Within r²SCAN, tetragonal CrRh6Zn (space group P4/mmm, no. 123) is found to have a magnetic moment of 0.0 μ_B/atom.
CsCr3Se3 (space group P63/m) was studied in r²SCAN, where its magnetic moment equals 0.0 μ_B/atom.
When MnFe0.5Cr1.5O4 (alloy, spinel, Fd-3m) is measured, the saturation moment per atom is 0.114 μB. Within r²SCAN+U, rhombohedral Mn2FeCr3O8 (space group R-3m, no. 166) is found to have a magnetic moment of 0.0 μ_B/atom.
Within r²SCAN+U, trigonal TlCdMoF6 (space group P-31c, no. 163) is found to have a magnetic moment of 0.3 μ_B/atom.
monoclinic Cu3(OH)2F4 (space group P21/c, no. 14) was studied in r²SCAN+U, where its magnetic moment equals 0.0 μ_B/atom.
Sr3HfRuO7 (space group I4mm) was studied in r²SCAN, where its magnetic moment equals 0.2 μ_B/atom.
Cs2PbNiCl6 (space group Fm-3m) was studied in r²SCAN+U+rVV10, where its magnetic moment equals 0.0 μ_B/atom.
Within r²SCAN+rVV10, trigonal Cs2LaNpSe4 (space group P-3m1, no. 164) is found to have a magnetic moment of 0.5 μ_B/atom.
Within r²SCAN+U, rhombohedral Sr3InCrO6 (space group R-3c, no. 167) is found to have a magnetic moment of 0.0 μ_B/atom.
Within r²SCAN+U, monoclinic CsFeInF6 (space group C2, no. 5) is found to have a magnetic moment of 0.4 μ_B/atom.
trigonal C12H24Br8Fe2N24Zn (space group P-3, no. 147) was studied in r²SCAN+rVV10, where its magnetic moment equals 0.0 μ_B/atom.
Within r²SCAN, monoclinic VWP4 (space group Cm, no. 8) is found to have a magnetic moment of 0.1 μ_B/atom.
Within r²SCAN+U, monoclinic CaGa2VO6 (space group C2/c, no. 15) is found to have a magnetic moment of 0.0 μ_B/atom.
Within r²SCAN+rVV10, Tl2Y2PaSe6 (space group C2/m) is found to have a magnetic moment of 0.1 μ_B/atom.
Within r²SCAN, monoclinic SrCuCrS3 (space group P21/m, no. 11) is found to have a magnetic moment of 0.0 μ_B/atom.
Hf2Fe2In (space group Cmmm) was studied in r²SCAN, where its magnetic moment equals 0.7 μ_B/atom.